Simulation summary

rhombohedral MgSrSe2 in R-3m, temperature: 300 K by r2SCAN+rVV10 -> κL along a in a single 100 nm grain 2.7 W/(m·K), intragrain lattice thermal conductivity along b for a grain size of 100 nm 2.7 W/(m·K), c-axis lattice thermal conductivity of a single 100 nm grain 3.7 W/(m·K)
hexagonal AlSe in P-6m2, temperature: 300 K by r2SCAN+rVV10 -> median speed of the phonons responsible for heat conduction along the hardest heat-flow direction 1.5 km/s, median lifetime of heat-carrying phonons along the direction of lowest thermal conductivity 57 ps
orthorhombic Bi2MgCaBa in Cmc2_1, holes by r2SCAN + spin-orbit coupling (remark: The undoped crystal's own electrons and holes change the coefficient by 10 μV/K or more up to 10¹⁸ per cm³ at 300 K, up to 10¹⁹ at 600 K and up to 10²⁰ at 900 K, and the second set's often at heavier doping and lower temperature too. Those values, of which some even have their sign reversed, hang on the gap, and on giving electrons and holes the same relaxation time. r2SCAN usually makes a gap too narrow. HSE06 gives these bands a gap of 0.11 eV) -> thermopower S with 1e+18 carriers/cm³ at 300 K 120 μV K⁻¹, thermopower S with 1e+19 carriers/cm³ at 300 K 122 μV K⁻¹, thermopower S with 1e+20 carriers/cm³ at 300 K 47 μV K⁻¹
orthorhombic Fe2BaO4 in Cmc2_1 by r2SCAN+U -> αa (300 K) 14.2 ×10⁻⁶ K⁻¹, αb (300 K) 5.6 ×10⁻⁶ K⁻¹, lattice thermal expansion coefficient (1/c)(dc/dT) at 300 K 8.5 ×10⁻⁶ K⁻¹
γ-BeLi2SiO4 by r2SCAN -> Si a-axis RMS displacement at 298 K 0.061 Å, root-mean-square displacement of silicon atoms along b at 298 K 0.061 Å, √⟨u_c²⟩ of Si at 298 K 0.059 Å, O a-axis RMS displacement at 298 K 0.078 Å, root-mean-square displacement of oxygen atoms along b at 298 K 0.078 Å, √⟨u_c²⟩ of O at 298 K 0.071 Å
orthorhombic VMg2O3 in Immm, temperature: 300 K by r2SCAN+U -> wavenumber below which modes carry 50% of the heat in a polycrystal with 100 nm grains 202 cm-1, wavenumber below which modes carry 90% of the heat in a polycrystal with 100 nm grains 366 cm-1
C6H15BrN3NaO3 in P31c by r2SCAN+rVV10 and r2SCAN -> Fröhlich polaron constant α of conduction electrons 2.05, stabilisation energy of the electron polaron 79 meV, polaron mass for electrons 0.84 m₀, mean polar LO phonon energy 38 meV
tetragonal CuAgPO4 in I-4, temperature: 300 K by r2SCAN -> wavenumber below which modes carry 50% of the heat in a polycrystal with 100 nm grains 60 cm-1, wavenumber below which modes carry 90% of the heat in a polycrystal with 100 nm grains 202 cm-1
monoclinic CsTaP2O8 in C2/m, holes by HSE06 + spin-orbit coupling (remark: The holes are so heavy that they may hop rather than move in bands, which the calculation assumes) -> thermopower S with 1e+18 carriers/cm³ at 300 K 712 μV K⁻¹, thermopower S with 1e+19 carriers/cm³ at 300 K 514 μV K⁻¹, thermopower S with 1e+20 carriers/cm³ at 300 K 316 μV K⁻¹, thermopower S with 1e+21 carriers/cm³ at 300 K 121 μV K⁻¹
2H-WSe2 in P6_3/mmc, holes by PBEsol on HSE06 bands + spin-orbit coupling -> all-valley density-of-states mass m_DOS at 300 K 0.83 m₀, band-edge effective density of states at T = 300 K 1.9 ×10¹⁹ per cm³, modelled thermoelectric power at 1 × 10¹⁸ carriers/cm³ and 300 K 440 μV K⁻¹, modeled (S²σ)_max at 300 K 43 μW/(cm K²), optical dielectric constant 11.0, static relative permittivity 11.2
monoclinic HgAg2GeTe3Se in Cm by HSE06 + spin-orbit coupling -> σ/τ (undoped, best-conducting axis, 300 K) 0.00057 ×10¹⁸ per Ω m s, σ/τ (undoped, best-conducting axis, 600 K) 0.065 ×10¹⁸ per Ω m s, σ/τ (undoped, best-conducting axis, 900 K) 0.45 ×10¹⁸ per Ω m s, undoped σ/τ along the second-best conducting axis at 300 K 0.00046 ×10¹⁸ per Ω m s, undoped σ/τ along the second-best conducting axis at 600 K 0.052 ×10¹⁸ per Ω m s, undoped σ/τ along the second-best conducting axis at 900 K 0.35 ×10¹⁸ per Ω m s
monoclinic IrP2 in P2_1/c, temperature: 300 K by r2SCAN -> wavenumber below which modes carry 50% of the heat in a polycrystal with 100 nm grains 109 cm-1, wavenumber below which modes carry 90% of the heat in a polycrystal with 100 nm grains 190 cm-1